Simulation summary

DFT-PBEsol run on NiTi (P21/m), (010) surface, 11.9 Å film finished: average nearest-neighbor distance = 2.441 Å, z_max − z_min of the slab's atomic positions = 9.813 Å, shortest interatomic contact = 2.405 Å